Computed values

the gas-phase ion-pair formation e⁻ + SiF2(NHMe) → SiF(NHMe)⁺ + F⁻ + e⁻
functional: CCSD(T)//ωB97X-D3(BJ)
remark: not checked against measurements
thermochemical threshold energy at 0 K: 10.21 eV

the reaction Ti(CH3C(CH3)O)* → Ti* + CH3C(CH3)O* on Al-terminated γ-TiAl(110)
functional: RPBE//rev-vdW-DF2
remark: may include the slab's own magnetism
activation barrier from the adsorbed reactant: 1.63 eV

Ga-Zn-O in the amorphous phase (Ga:Zn at. ratio 2:1), Zn atom (bonded to 4 O; 3.06 Å from the defect) (the lower in shift of 2 such) at an O vacancy holding one H (charge -1; as H on metal; the missing O was bonded to 2 Ga and 1 Zn; nearest metals Ga at 1.4 Å, Zn at 1.5 Å, Ga at 2.1 Å, Zn at 3.1 Å and Ga at 3.3 Å)
functional: r²SCAN
remark: not checked against measurements; a learned potential made the glass; metals trap two of the electrons, and in HSE06 such forms are almost never as stable as charge +1; without the cell's charged background, about 0.2 eV higher per unit of positive charge; with the core hole its sign may differ
initial-state Zn 1s binding-energy shift (relative to its element's mean in the defect-free film): -0.44 eV
initial-state Zn 1s binding-energy shift (relative to the same atom without the defect): -0.28 eV

monoclinic HfO2 (P21/c), C on O's site next to a vacancy of O, charge +1, spin 1/2, on the O site with 4 Hf at a mean 2.20 Å and the O site with 3 Hf at a mean 2.08 Å, about C1 symmetry, nucleus: Hf with 6 O at 2.05 to 2.28 Å and 1 C at 2.37 Å, 2.37 Å from the atom with the most spin
functional: PBEsol on HSE06 geometries
remark: this charge is never the stable one
net spin on the atom (in its Voronoi cell): 0.027 electrons

atomic H adsorbate on the Si termination of PtSi(011) (b < a < c)
functional: RPBE//rev-vdW-DF2
remark: the same calculation in rev-vdW-DF2 missed its lab check
formation energy (against H2(g)): -0.59 eV

Si3N4 (amorphous, 4.3 NH2 + 4.3 NH per nm²), C atom (bonded to 2 H, N and C) of intact adsorbed BuNH2, surface coverage 0.86 nm⁻²
functional: r2SCAN ΔSCF on r2SCAN+rVV10 geometries
remark: its lab check passed, but had no case like this; one small patch, and a learned potential made the glass; the surface is metastable, as it has a lower form; a bond of the surface opens
core-level C 1s binding energy (from the vacuum level of the adsorbate-free surface, calibrated to one measured line): 291.03 eV

amorphous In-Ga-Zn-O (In:Ga:Zn = 5:1:3), O atom (bonded to 1 In, 1 Ga and 2 Zn at 1.99 to 2.10 Å), pristine structure from quench run 3
functional: HSE06 on r2SCAN geometries
remark: such values missed their lab check; a learned potential made the glass; the sign means little, as η is near 1
quadrupole coupling C_Q of ¹⁷O: 2.30 MHz

amorphous SiO2 containing one OH for every six silicon atoms (simulated as Si36O75H6), one Ne atom, most stable location in one simulation box, center-to-nearest-atom distance in undisturbed glass: 3.01 Å, shortest contact: Ne···H 3.01 Å
functional: r2SCAN on r2SCAN+rVV10 geometries
remark: not checked against measurements; the glass is a bond-switching model
solution energy (from the free gas, negative if bound): -0.07 eV

In-substituted wurtzite GaN (16.7% cation-site substitution), (0001) film, biaxial strain ε = +1%, one quasi-random cation arrangement in a Ga40In8N48 cell
functional: LDA
remark: the same calculation in r2SCAN+rVV10 missed its lab check
optical permittivity perpendicular to c: 6.15
optical permittivity along c: 6.26

the gas-phase reaction TaF4(OiPr) → TaF3(OiPr) + F
functional: a collision-limit estimate on ωB97M(2)//PBE0-D3(BJ)
remark: not checked against measurements
log10 of an upper bound on the high-pressure rate constant in s⁻¹ (200 °C): -47.1
log10 of an upper bound on the high-pressure rate constant in s⁻¹ (300 °C): -35.9
log10 of an upper bound on the high-pressure rate constant in s⁻¹ (400 °C): -28.0

amorphous In-Ga-Zn oxide (In:Ga:Zn = 10:1:1), nearest metal to an H on metal at interstitial H (charge -1)
functional: LAK ΔSCF on r2SCAN geometries
remark: not checked against measurements; a learned potential made the glass; without the cell's charged background, about 0.2 eV higher per unit of positive charge; some sites include a lasting rearrangement of the glass; most sites probably have a lower form
core-level In 3d binding-energy shift (relative to its element's mean in the defect-free film, mean over 14 sites where that is In): -0.14 eV
core-level In 3d binding-energy shift (relative to its element's mean in the defect-free film, lowest of 14 sites where that is In): -0.62 eV
core-level In 3d binding-energy shift (relative to its element's mean in the defect-free film, highest of 14 sites where that is In): 0.20 eV
core-level In 3d binding-energy shift (relative to its element's mean in the defect-free film, mean over the 4 sites where it's bonded to 4 O and 1 H): 0.03 eV
core-level In 3d binding-energy shift (relative to its element's mean in the defect-free film, mean over the 10 sites where it's bonded to 5 O and 1 H): -0.20 eV

gaseous SiH(SH)⁻, doublet, anion of: hydrido(sulfanyl)silicon
functional: ωB97X-D3(BJ)
Hirshfeld charge on the Si atom: -0.49 e
Hirshfeld charge on the lone H on the central Si: -0.16 e
Hirshfeld charge on the sulfanyl ligand: -0.35 e
Hirshfeld spin population on the Si atom: 0.85
Hirshfeld spin population on the lone H on the central Si: 0.04
Hirshfeld spin population on the sulfanyl ligand: 0.11

zinc blende Ge0.5Si0.5, B_Si center, ordered structure, -1 charge state, defect concentration 1×10²⁰ cm⁻³, electron-phonon scattering neglected
functional: PBEsol (partly with r2SCAN force constants) + T-matrix and Boltzmann transport
remark: the same calculation in r2SCAN missed its lab check on dopants that give free carriers; the real, disordered material conducts heat much less well
mean phonon-defect scattering rate from the mass change alone (0.5 THz): 0.00067 ns⁻¹
mean phonon-defect scattering rate from the mass change alone (1 THz): 0.011 ns⁻¹
mean phonon-defect scattering rate from the mass change alone (1.5 THz): 0.064 ns⁻¹
mean phonon-defect scattering rate from the mass change alone (2 THz): 0.30 ns⁻¹
mean phonon-defect scattering rate from the mass change alone (3 THz): 3.6 ns⁻¹
mean phonon-defect scattering rate from the mass change alone (4 THz): 3.7 ns⁻¹

gas-phase reaction Fe(CO)4 → Fe(CO)3 + CO
functional: CCSD(T)//PBE0-D3(BJ)
remark: a ground state's spin is unsure; a large T1 diagnostic
bond dissociation enthalpy at 298 K: 157.9 kJ/mol

amorphous InGaZnO4 (cooled at 270 K/ps), nearest metal to an H on metal at an O vacancy holding one H (charge +1)
functional: HSE06 on r2SCAN geometries
remark: such values missed their lab check; a learned potential made the glass; some sites include a lasting rearrangement of the glass
size of the quadrupole coupling C_Q of ⁶⁷Zn (mean over 8 sites where that is Zn): 16.2 MHz
size of the quadrupole coupling C_Q of ⁶⁷Zn (lowest of 8 sites where that is Zn): 11.0 MHz
size of the quadrupole coupling C_Q of ⁶⁷Zn (highest of 8 sites where that is Zn): 26.5 MHz
scatter (1σ) of the size of the quadrupole coupling C_Q of ⁶⁷Zn (over 8 sites where that is Zn): 5.3 MHz
size of the quadrupole coupling C_Q of ⁷¹Ga (mean over 14 sites where that is Ga): 17.3 MHz
size of the quadrupole coupling C_Q of ⁷¹Ga (lowest of 14 sites where that is Ga): 4.8 MHz

gas-phase ion-pair formation e⁻ + GaMe(NH2)2 → GaMe(NH2)⁺ + NH2⁻ + e⁻
functional: PBE0-D3(BJ)//ωB97X-D3(BJ)
remark: not checked against measurements
thermochemical threshold energy at 0 K: 9.47 eV

SiO2 on Si(001), Si dangling bond (backed by three Si, a model of the Pb1 centre) with B in place of the Si near the interface, 0.7 Å into the Si from interface 2
functional: HSE06
remark: one site in one model
net spin moment (charge state -1): 1 μB
length of the B atom's shortest bond, to Si (charge state -1): 2.005 Å
intrinsic atomic orbital (IAO) charge of the B atom (charge state -1): -0.83 e
largest Hirshfeld spin of one atom, on B (charge state -1): 0.45 μB

Zn/Zr co-substituted wurtzite GaN with cation-site fractions of 25% Zn and 25% Zr, stress-free, one Ga24Zn12Zr12N48 SQS, most favourable unconstrained ferroelectric reversal path identified in a cell of 48 f.u.
functional: LDA
remark: not checked against measurements
switching barrier: 70.4 meV per formula unit

a shorted capacitor of tetragonal (P4mm) PbTiO3 (001) between SrO-ended SrRuO3(001) electrodes, 17 cation planes thick, ending in TiO2, cubic perovskite SrRuO3 strained to fit the film, abrupt single-domain model, with Zr in place of all the outermost cations at its top interface, polarized away from the top interface
functional: PBEsol on r2SCAN+rVV10 geometries
remark: not checked against measurements; sensitive to spin; carriers spilled into the film in r2SCAN+rVV10, so barriers and fields reflect a pinned band edge, not the interface
out-of-plane electric field in the film (negative if it opposes the polarization): -3.3 MV/cm

gas-phase dissociative ionization e⁻ + AlMe3(NCMe) → AlMe2(NCMe)⁺ + CH3 + 2 e⁻, NCMe: acetonitrile
functional: ωB97M-V//ωB97X-D3(BJ)
remark: not checked against measurements
thermochemical threshold energy at 0 K: 8.16 eV

native-oxide model for ruthenium consisting of a disordered RuO2 layer on Ru(0001) with 3.8 OH per square nanometre, aniline adsorbed, surface cell area 1.57 nm²
functional: RPBE//r2SCAN+rVV10
remark: not checked against measurements; its electronic state is in doubt; one patch of a glass that a learned potential made
molecular adsorption energy (negative if bound): -0.33 eV

zircon (ZrSiO4), Vac_O–H_i center, minimum-energy configuration at every charge state
functional: HSE06
remark: the supercell may bias an open shell's anisotropy; not checked against measurements
lowest principal value of the elastic dipole (positive if it expands the crystal) (charge -2, Fermi level at the valence band top): -1.2 eV
middle principal value of the elastic dipole (positive if it expands the crystal) (charge -2, Fermi level at the valence band top): 5.2 eV
highest principal value of the elastic dipole (positive if it expands the crystal) (charge -2, Fermi level at the valence band top): 11.5 eV

the gas-phase oxidative addition Rh(acac) + SiH2Cl2 → RhH(SiHCl2)(acac), acac: acetylacetonate
functional: ωB97M-V//ωB97X-D3(BJ)
remark: this method missed its lab check on activation energies; a ground state's spin is unsure
transition-state enthalpy at 298 K (relative to the separated reactants, singlet path, step 2 of 2): -177.1 kJ/mol

CuAu-I ordered In0.5Ga0.5As, As_Ga center, In and Ga in alternate (001) planes (the real alloy is mostly random), charge +2, atom: Ga with 4 As at 2.46 to 2.56 Å, 4.2 Å from the defect
functional: PBEsol ΔSCF on r2SCAN geometries
remark: such values missed their lab check, which had only other elements; one k-point can split like atoms by about 0.3 eV; less sure, as charge may have moved towards the hole
core-level Ga 2p binding-energy shift (relative to the perfect crystal): 0.44 eV